DFT results

Cs$_{3}$SbS$_{4}$·H$_{2}$O (P2$_{1}$/c) by r2SCAN+rVV10 => Cs 5p orbital occupancy per atom 6.0, occupied Cs 5p band center relative to the valence band maximum -7.21 eV, Sb 5s orbital occupancy per atom 1.3, occupied Sb 5s band center relative to the valence band maximum -10.09 eV, Sb 5p orbital occupancy per atom 2.5, occupied Sb 5p band center relative to the valence band maximum -5.32 eV
Hf$_{2}$RuPt$_{5}$ (Pbam) by DFT (r2SCAN) => Hf 5d orbital occupancy per atom 2.9, E$_{F}$-referenced center of mass of the occupied Hf 5d partial DOS -3.62 eV, Ru 4d orbital occupancy per atom 7.4, E$_{F}$-referenced center of mass of the occupied Ru 4d partial DOS -2.20 eV, Pt 5d orbital occupancy per atom 8.9, E$_{F}$-referenced center of mass of the occupied Pt 5d partial DOS -3.82 eV
BaRhF6 (R-3) by hybrid DFT (HSE06) => calculated energy gap 2.32 eV
Ca5VN5 (Pbcm) by DFT (r2SCAN) => electron effective mass 0.72 m₀
ordered MgHf$_{0.5}$Zr$_{4.5}$ (P4/mmm) by DFT (r2SCAN) => D(E$_{F}$) 1.09 per eV per atom
La2Ni2SbP (P-6m2) by DFT (r2SCAN) => average partial charge on lanthanum by Bader partitioning 1.55 e, average partial charge on nickel by Bader partitioning -0.47 e, average partial charge on antimony by Bader partitioning -0.85 e, average partial charge on phosphorus by Bader partitioning -1.32 e
Y6PtAu5 (Immm) by DFT (r2SCAN) => σ$_{abs}$/V for a small spherical nanoparticle in water at λ = 400–700 nm 31 μm²/μm³, σ$_{abs}$/V for a small spherical nanoparticle in water at λ = 700–1350 nm 5.5 μm²/μm³
SrSn$_{3}$S$_{4}$ (Pm) by r2SCAN+rVV10 => electron effective mass 0.33 m₀